Calculated properties

compound	symmetry	system	functional	remark	result
Cd3Be2SeTe4	I-4m2	-	PBEsol+U	-	theoretical min. direct gap 0.859 eV
PtN2O2	R-3m	under 3 GPa pressure	CAM-B3LYP+SOC	-	theoretical min. direct gap 7.418 eV
VNO	P2_1/c	constrained to the NbNO lattice	MS0	-	theoretical min. direct gap 0.960 eV
Sn4GeTe5	I4	-	HSE06	-	theoretical min. direct gap 0.725 eV; harmonic mean of the directional hole effective masses 0.111 m_e
GaSnSe3	P-31m	+1.5% biaxial strain parallel to (0001)	r2SCAN+D3(BJ)	doubtful: the gap is so narrow that the bands may be crossed or inverted	theoretical min. direct gap 0.693 eV
Sr2PtSe	P4/mmm	constrained to the Ba2PtSe lattice	PBEsol+SOC	-	theoretical min. direct gap 0.651 eV
AgCuIn2Te4	I-4	-	HISS+SOC	-	theoretical min. direct gap 0.968 eV
Ag2CdZrS4	I-42m	-0.5% biaxial strain parallel to (100)	DD-r2SCANH	-	theoretical min. direct gap 2.912 eV